Q: What does r2SCAN give for AlMg2NbO6 (space group #146)?
A: The electronic permittivity by r2SCAN is 3.92.